Computed values

SevenNet-l3i5 (machine-learned potential) gives Y2CoCu (P4/mmm, No. 123) (remark: not the ground state) an arithmetic mean of the Voigt and Reuss shear moduli of 14.25 GPa, a VRH-averaged elastic modulus E of 40.40 GPa, a stiffness matrix element C11 of 126.2 GPa, a stiffness matrix element C12 of 60.30 GPa, a stiffness matrix element C13 of 60.59 GPa and a stiffness matrix element C33 of 120.5 GPa.

evGW@r2SCAN predicts that stannite Cu2HgSiTe4 (I-42m) (at 2 GPa) has a calculated E_g of 0.62 eV.

PBEsol gives Fe3Co3Ni (Fmm2) a DOS within ~0.2 eV of E_F of 1.044 states/eV per atom, a spin polarisation near the Fermi level of -57.98 % and a maximum spin magnetic moment on a single atom of 2.556 μ_B.

HSE06+D3 predicts that SnClI3 (P63mc, No. 186) has a volume per atom of 49.7 Å^3/atom.

HSE06 predicts that CsNaBr2 (P4/nmm, No. 129) (-1.5% biaxial strain in the (001) plane) has a volume per atom of 38.6 Å^3/atom.

SCAN predicts that TaRu2Al5 (I4/mmm) (at 6 GPa) has a DOS within ~0.2 eV of E_F of 0.596 states/eV per atom.

WC predicts that Pb2CdZnSe4 (Pmmm, No. 47) has a DOS within ~0.2 eV of E_F of 0.208 states/eV per atom.

MACE-MPA-0 (machine-learned potential) predicts that Y2SiSe (R-3m, No. 166) has a bulk elastic modulus of 63 GPa.

PBEsol predicts that VRh3 (Pm-3m, No. 221) has an enthalpy of formation of -0.40 eV atom⁻¹.

r²SCAN gives BiScTe3 (R3m) a hole effective mass (harmonic mean over directions) of 0.353 m_e.

mTASK gives Mg2Y2O5 (P63/mmc, No. 194) a conduction-band effective mass of 0.64 m_e.

r²SCAN predicts that Hg2GeTe4 (I-4, No. 82) (-2% biaxial strain in the (100) plane) has a volume per atom of 32.9 Å^3/atom.